We ran r2SCAN meta-GGA on an O atom (bonded to 1 Ga and 2 Zn; 2.60 Å from the defect) at interstitial H (charge -1; as H on metal; nearest metals Ga at 1.6 Å, Zn at 1.9 Å, Zn at 2.6 Å, Ga at 2.7 Å and Ga at 3.1 Å) in a-In–Ga–Zn–O with cation ratio In:Ga:Zn = 1:3:6 (remark: such values missed their lab check; a learned potential made the glass; usually not the lowest form at this charge) and found that its NQCC C_Q for ¹⁷O is 3.10 MHz and its quadrupolar asymmetry parameter ηQ is 0.35.
We ran rev-vdW-DF2 on adsorbed CHNH2 on Ru(10-15) and found that its adsorbate net charge from Bader charge analysis is -0.20 e, its work-function difference between the surface with and without the adsorbate, one adsorbate per 1.35 nm² is -0.48 eV and its highest harmonic vibrational frequency of the adsorbate is 3440 1/cm.
We ran r2SCAN+rVV10 on wurtzite AlN doped with La (8.33% of all cation sites), with the dopants filling adjacent c-planes in sequence (stress-free, Al44La4N48 cell, uniform polarization reversal through the layered hexagonal structure) (remark: this method missed its lab check; real films switch at far lower fields) and found that its intrinsic Ec from the steepest slope of the path (forward) is 33.8 MV/cm and its Ec (intrinsic, max. path slope, backward) is 33.8 MV/cm.
We ran harmonic transition-state theory on rev-vdW-DF2 on the reaction Mo(CO)6* + O* → Mo(CO)5* + CO2* on Mo(111) (remark: this method missed its lab check on barriers) and found that its log10 of the reverse reaction rate per site in s⁻¹ at unit coverages and 300 °C is -1.9.
We ran HSE06 on r2SCAN geometries on a Zn atom (bonded to 4 O; 2.85 Å from the defect) at an O vacancy (charge +2; the missing O was bonded to 1 Ga and 2 Zn; nearest metals Zn at 2.6 Å, Zn at 2.8 Å, Zn at 2.9 Å, Ga at 2.9 Å and Ga at 3.5 Å) in amorphous InGaZnO4 (remark: such values missed their lab check; a learned potential made the glass) and found that its zinc-67 quadrupolar coupling C_Q is -24.0 MHz.
When an Al atom (bonded to 1 H at 1.62 Å, 3 O at 1.77 to 2.10 Å and 1 Si at 2.43 Å; bonded to the added H; 2.1 Å into the amorphous Al2O3 from the interface) at an O vacancy with added H (charge -1; 1.2 Å into the amorphous Al2O3 from the interface) in a stack of a-Al2O3 on a-SiO2 is calculated with PBEsol ΔSCF on HSE06 geometries (remark: atoms' shifts narrowly missed their lab check; one small model of the interface; atoms move off their sites; the frozen core made Al's shifts 12% off in test molecules), the Al 2p core-level shift (CLS) referenced to the same atom in the defect-free cell is -1.01 eV, the contribution of initial-state effects to the aluminum 2p XPS shift compared with the same atom without the defect is -0.49 eV and the Al 2p ΔBE, final-state part (with defect minus without, same atom) is -0.52 eV.
We ran HSE06 on r2SCAN geometries on S_As substitutional defect at a 30° Shockley partial with As core in GaAs (space group F-43m) (Burgers vector 1/6⟨112⟩, line along ⟨110⟩, glide plane (111), core structure: glide set, with its core atoms paired along the line, one defect per 16.0 Å of line) (remark: not checked against measurements; includes the potential of a charged line, which depends on the cell) and found that its +1/-1 charge-state transition energy at the dislocation core, referenced to the bulk valence band edge is 0.33 eV.
When gaseous SrCl (name: strontium monochloride) is calculated with ωB97M-V//ωB97X-D3(BJ), the Sr 5s character of the excess-electron orbital in the relaxed anion is 87 %, the share of the attached electron's orbital in the relaxed anion not accounted for by the isolated atoms' occupied shells is 10 % and the RMS radius of the excess-electron orbital in the relaxed anion is 3.0 Å.
When a Ga atom (with a share of the trapped electrons; neighbours O at 1.90, 1.94 and 1.99 Å; nearest metal Ga at 2.46 Å; 1.87 Å from the defect) at an O vacancy (charge 0; the missing O was bonded to 3 Ga; nearest metals Ga at 1.7 Å, Ga at 1.9 Å, Ga at 3.1 Å, Ga at 3.2 Å and Ga at 3.7 Å) in amorphous Ga2O3 is calculated with LAK ΔSCF on r2SCAN geometries (remark: not checked against measurements; a learned potential made the glass; includes a lasting rearrangement of the glass), the ΔEB(Ga 2p) with respect to the pristine-film Ga average is -0.44 eV.
When the elementary step SiHI* + * → SiI* + H* on Mo5Si3(110) with Si termination is calculated with r2SCAN+rVV10//rev-vdW-DF2 (remark: not checked against measurements), the reaction energy relative to isolated adsorbed species, without coadsorbate interactions is -0.31 eV.
When a Si dangling bond (backed by three N) with added H near the interface of SiO2 on Si3N4 (6.8 Å into the amorphous Si3N4 from interface 1) is calculated with r2SCAN meta-GGA (remark: one site in one model; a nearby site is lower; a lower state of another sort isn't counted; a lower structure may be missing; not checked against measurements), the binding energy Eb referenced to an isolated H atom, positive for a bound state, with the defect charge unchanged at 0 is 3.79 eV.
When the gas-phase dissociative electron attachment e⁻ + InCl2(OCH2CF3) → InCl2 + OCH2CF3⁻ is calculated with B2GP-PLYP-D3(BJ)//ωB97X-D3(BJ) (remark: not checked against measurements), the 0 K thermochemical threshold energy is 0.66 eV.
When KCu4As2 (space group R-3m) (r2SCAN structure) is calculated with DFT (PBEsol), the mean Fermi velocity vF is 6.66 ×10⁵ m/s.
When the gas-phase dissociative ionization e⁻ + TiCl4(NMe3) → TiCl3(NMe3) + Cl⁺ + 2 e⁻ is calculated with B2GP-PLYP-D3(BJ)//ωB97X-D3(BJ) (remark: not checked against measurements), the 0 K thermochemical threshold energy is 16.07 eV.
We ran r2SCAN meta-GGA on Zn5Sr (space group P6/mmm) (r2SCAN structure) and found that its ρλ along the a axis at constant λ is 13.3 ×10⁻¹⁶ Ω m², its ρ₀λ product along c (constant mean free path approximation) is 10.9 ×10⁻¹⁶ Ω m² and its resistivity × mean free path (constant MFP, based on direction-averaged conductivity) is 12.4 ×10⁻¹⁶ Ω m².
We ran r2SCAN+rVV10 on the non-polar Pbcn phase of Hf0.5Zr0.5O2 with 6.25% of the cations replaced by Sn (stress-free, one quasi-random Hf15Zr15Sn2O64 cell) and found that its ECN of O is 2.9 and its mean interatomic distance from O to its bonded neighbors is 2.087 Å.